pristine Mo(110), AlCl3 adsorbed on a full inhibitor layer of (dimethylamino)trimethylsilane (bound by SiMe3(NMe2) → SiC5H14N* + ½ H2; 2.0 per nm²), less one molecule per cell,, 1.54 nm² cell / r²SCAN+rVV10 / shortest distance from the molecule's Al to the surface's Mo: 2.64 Å / shortest distance from the molecule's Cl to the surface's Mo: 2.59 Å / height of the precursor's Al above the undisturbed layer's top heavy atom: -2.4 Å / net Bader charge of the adsorbed molecule: -0.76 e